DFT results

compound	space group	functional	remark	result
GeTcO4	Cmmm	r2SCANh	-	maximum atomic magnetic moment μ_max 1.67 μ_B; magnetization 0.00 T
CoFe2Mn2	R3m	r2SCAN	-	maximum atomic magnetic moment μ_max 3.55 μ_B; magnetization 2.64 T; magnitude of the spin polarization at the Fermi level 24 %; lowest energy among non-FM spin configurations, referenced to FM 8 meV per magnetic atom
CrFe3As3	Cc	r2SCAN+rVV10	the magnetic order is undecided	maximum atomic magnetic moment μ_max 2.71 μ_B; magnetization 0.00 T; magnitude of the spin polarization at the Fermi level 0.00 %
BiMn2Sb	P-6m2	r2SCAN	-	maximum atomic magnetic moment μ_max 4.02 μ_B; magnetization 0.98 T; magnitude of the spin polarization at the Fermi level 9 %; lowest energy among non-FM spin configurations, referenced to FM 94 meV per magnetic atom
OsTcTe4	P21/c	r2SCAN	-	maximum atomic magnetic moment μ_max 0.88 μ_B; magnetization 0.08 T; magnitude of the spin polarization at the Fermi level 87 %; lowest energy among non-FM spin configurations, referenced to FM 5 meV per magnetic atom
FeBa2N2	I4/mmm	r2SCAN	the magnetic order is undecided	maximum atomic magnetic moment μ_max 1.96 μ_B; magnetization 0.00 T; magnitude of the spin polarization at the Fermi level 0.00 %; lowest energy among non-FM spin configurations, referenced to FM -2.4 meV per magnetic atom
VCrCoCaSe6	P2/c	r2SCAN	-	maximum atomic magnetic moment μ_max 2.87 μ_B; magnetization 0.00 T; lowest energy among non-FM spin configurations, referenced to FM -1 meV per magnetic atom
MgMn6O12	Cc	r2SCAN+U	-	maximum atomic magnetic moment μ_max 3.24 μ_B; magnetization 0.00 T; lowest energy among non-FM spin configurations, referenced to FM -18 meV per magnetic atom
MnBaSbSe4	P21/c	r2SCAN	-	maximum atomic magnetic moment μ_max 3.76 μ_B; magnetization 0.00 T; lowest energy among non-FM spin configurations, referenced to FM -39 meV per magnetic atom
TiSO4	Fmm2	r2SCAN+U+rVV10	the magnetic order is undecided	maximum atomic magnetic moment μ_max 0.24 μ_B; magnetization 0.00 T; magnitude of the spin polarization at the Fermi level 100 %; lowest energy among non-FM spin configurations, referenced to FM 0.0 meV per magnetic atom
ReWRu2O8	Pnn2	r2SCAN	-	maximum atomic magnetic moment μ_max 0.36 μ_B; magnetization 0.00 T; magnitude of the spin polarization at the Fermi level 0.00 %; lowest energy among non-FM spin configurations, referenced to FM -21 meV per magnetic atom
CoWO4(CO2)	Pc	r2SCAN+U+rVV10	-	maximum atomic magnetic moment μ_max 2.57 μ_B; magnetization 0.00 T; lowest energy among non-FM spin configurations, referenced to FM -1 meV per magnetic atom